compound; space group; theory; result; measured
NiPt2Zn4; No. 166; r²SCAN; "reflectance (450 nm) 55 %; reflectance (550 nm) 59 %; reflectance (633 nm) 68 %; reflectance (650 nm) 69 %"; -
BaBiP; No. 63; r²SCAN+rVV10; "mean Bader charge (Ba) 1.30 e; mean Bader charge (Bi) -0.44 e; mean Bader charge (P) -0.86 e"; -
NaAg2PO4; I-42m; r²SCAN; "nearest neighbours (P–O) 1.55 Å; nearest neighbours (Ag–O) 2.36 Å; nearest neighbours (Na–O) 2.42 Å"; -
TlV(SeO4)2; No. 12; r²SCAN; net magnetic moment 0.00 μB per atom; -
Au2Al; Pnnm; r²SCAN; calculated band gap 0.00 eV; Au2Al (phase not stated): band gap = 0 eV (metallic, no gap)
NbV3Mo2; No. 123; r²SCAN; "permittivity at 633 nm (ε1) -1.7; permittivity at 633 nm (ε2) 29"; -
VCoNiRh; Pmmm; r²SCAN; "plasma frequency 4.00 eV; rms Fermi velocity 4.13 ×10⁵ m/s; resistivity times mean free path 14.1 ×10⁻¹⁶ Ω m²; lowest plasma frequency 3.88 eV; highest plasma frequency 4.12 eV; resistivity times mean free path along best axis 13.2 ×10⁻¹⁶ Ω m²"; -
Li6Bi2O7; P21/c; r²SCAN; formation energy -1.69 eV per atom; -
LaAgGa5; No. 123; r²SCAN; "interband ε2 (3 eV) 11; interband ε2 (5 eV) 6.6"; -
VNi8; No. 139; r²SCAN; "nearest neighbours (Ni–Ni) 2.45 Å; nearest neighbours (V–Ni) 2.46 Å"; -
C9H13Cl3N2O; No. 2; r²SCAN+rVV10; "field gradient Vzz (O) 11.6 ×10²¹ V/m²; field gradient's asymmetry (O) 0.83; quadrupole coupling size (O) 7.19 MHz; highest NQR line (O) 1.96 MHz"; -
Ti8Sn4ON3; P-3m1; r²SCAN; "colour CIELAB (L*) 79; colour CIELAB (a*) -4; colour CIELAB (b*) 6; colour CIELAB (C*) 7"; -
Rh5Pt4Ga4; No. 87; r²SCAN; "interband ε2 (3 eV) 13; interband ε2 (5 eV) 7.0"; -
NbS; No. 187; r²SCAN; "elastic constant (C11) 300 GPa; elastic constant (C12) 117 GPa; elastic constant (C13) 123 GPa; elastic constant (C33) 386 GPa; elastic constant (C44) 117 GPa"; -
Ba3MnN3; No. 176; r²SCAN; resistivity times mean free path along worst axis 626 ×10⁻¹⁶ Ω m²; -
Ca4PBr5; C2/m; r²SCAN+rVV10; bulk modulus 26 GPa; -
Ba2Cu3O5; No. 71; r²SCAN; formation energy -1.59 eV per atom; -
BiMnO2Cl; No. 11; r²SCAN+U+rVV10; calculated band gap 3.00 eV; -
ZrMn3Rh4; Im-3m; r²SCAN; "interband ε2 (3 eV) 15; interband ε2 (5 eV) 12"; -
La4Au3In; No. 25; r²SCAN; "plasma frequency 3.14 eV; rms Fermi velocity 3.70 ×10⁵ m/s; resistivity times mean free path 19.9 ×10⁻¹⁶ Ω m²; lowest plasma frequency 2.16 eV; highest plasma frequency 3.93 eV; resistivity times mean free path along best axis 13.4 ×10⁻¹⁶ Ω m²"; -
Y2Pt3Ga5; Cmc21; r²SCAN; "states at the Fermi level per eV per atom of its element (Y 4d) 0.58; states at the Fermi level per eV per atom of its element (Pt 5d) 0.21; states at the Fermi level per eV per atom of its element (Ga 4s) 0.050; states at the Fermi level per eV per atom of its element (Ga 4p) 0.34"; -
Pd4Au3Bi; I4/mmm; r²SCAN; states at Fermi level with spin-orbit coupling 0.39 per eV per atom; -
VFeRhPt; No. 47; r²SCAN; formation energy -0.48 eV per atom; -
MgCo4In; No. 216; r²SCAN; "field gradient Vzz (Mg) 0.00 ×10²¹ V/m²; field gradient Vzz (Co) -3.03 ×10²¹ V/m²; field gradient's asymmetry (Co) 0.00; quadrupole coupling size (Co) 30.8 MHz; highest NQR line (Co) 6.60 MHz; field gradient Vzz (In) 0.00 ×10²¹ V/m²"; -